Calculated properties

With r²SCAN+U+rVV10, we obtain for the (01-12) surface of pyrophanite (MnTiO3) (R-3) a γ<sub>surf</sub> of 1.4 J m⁻².
With r2SCAN, we obtain for the hexagonal ZnBa<sub>3</sub>Sb<sub>2</sub>O<sub>9</sub> (10-10) surface (P6<sub>3</sub>/mmc) (alt. termination) a γ<sub>surf</sub> of 1.2 J m⁻².
Calculations on the tetragonal yttrium disilicide (107) surface with r2SCAN yield a γ<sub>surf</sub> of 0.6 J m⁻².
With r²SCAN+rVV10, we obtain for the tetragonal AlCuGeTe<sub>4</sub> (112) surface (I-4) (remark: may be polar) a γ<sub>surf</sub> of 0.6 J m⁻².
Calculations on the (010) surface of WSb2O6 (P-1) with r2SCAN yield a γ<sub>surf</sub> of 0.5 J m⁻².
With r2SCAN, we obtain for the (112) surface of ScZn8Si7Sb16 (I-4) a γ<sub>surf</sub> of 0.6 J m⁻².
Calculations on the corundum-type Nb<sub>2</sub>Mg<sub>4</sub>O<sub>9</sub> (10-14) surface with r2SCAN yield a γ<sub>surf</sub> of 1.3 J m⁻².
With r2SCAN, we obtain for the orthorhombic NiCeC<sub>2</sub> (111) surface (Amm2) a γ<sub>surf</sub> of 1.2 J m⁻².
With r2SCAN, we obtain for the tetragonal Pd<sub>5</sub>Ca<sub>2</sub>P<sub>2</sub> (113) surface (P4/mmm) a γ<sub>surf</sub> of 1.1 J m⁻².
Calculations on the tetragonal S12A7 (211) surface (I-4) with r2SCAN (remark: perhaps lowered by a distortion) yield a γ<sub>surf</sub> of 1.1 J m⁻².
With r2SCAN, we obtain for the (101) facet of scheelite-type barium molybdate(VI) (I4<sub>1</sub>/a) a γ<sub>surf</sub> of 0.5 J m⁻².
Calculations on the (010) surface of Bi3TaO7 (C2221) with r2SCAN yield a γ<sub>surf</sub> of 0.5 J m⁻².
Calculations on the orthorhombic KSbTeO<sub>6</sub> (011) surface (Imma) with r2SCAN yield a γ<sub>surf</sub> of 1.0 J m⁻².
Calculations on the tetragonal Sn<sub>3</sub>AgSr (100) surface (I4mm) with r²SCAN+rVV10 yield a γ<sub>surf</sub> of 0.6 J m⁻².
With r2SCAN, we obtain for the tetragonal dichromium boride (312) surface (NSP calculation) a γ<sub>surf</sub> of 3.8 J m⁻².
With r²SCAN+rVV10, we obtain for the monoclinic SnSe<sub>3</sub> (10-1) surface (P2<sub>1</sub>/m) a γ<sub>surf</sub> of 0.2 J m⁻².
Calculations on the monoclinic ReTa<sub>2</sub>S<sub>6</sub> (001) surface (Cm) with r²SCAN+rVV10 yield a γ<sub>surf</sub> of 0.2 J m⁻².
With r2SCAN, we obtain for the face-centered cubic nickel (331) surface (NSP calculation) a γ<sub>surf</sub> of 2.6 J m⁻². In the lab, Ni (Fm-3m) shows a mean surface energy of 2.28 J/m² (crystal-vapor).
Calculations on the (010) surface of Hg2TeS (Pna21) with r²SCAN+rVV10 (remark: perhaps lowered by a distortion) yield a γ<sub>surf</sub> of 0.3 J m⁻².
Calculations on the hexagonal Zn<sub>3</sub>Co<sub>2</sub>Hf<sub>3</sub> (20-21) surface (P-62m) with r2SCAN yield a γ<sub>surf</sub> of 1.9 J m⁻².
With r2SCAN, we obtain for the tetragonal HgAg<sub>2</sub>SiSe<sub>4</sub> (001) surface (I-4) (remark: may be polar) a γ<sub>surf</sub> of 0.3 J m⁻².
With r2SCAN, we obtain for the tetragonal Zn<sub>12</sub>HgMg<sub>3</sub>Te<sub>16</sub> (116) surface (I-4m2) a γ<sub>surf</sub> of 0.5 J m⁻².
With r2SCAN, we obtain for the orthorhombic Al<sub>2</sub>Ca<sub>5</sub>Sb<sub>6</sub> (120) surface (Pbam) (remark: perhaps lowered by a distortion) a γ<sub>surf</sub> of 0.7 J m⁻².
With r2SCAN, we obtain for the (10-10) surface of Mg2Mn3O8 (P63mc) a γ<sub>surf</sub> of 1.2 J m⁻².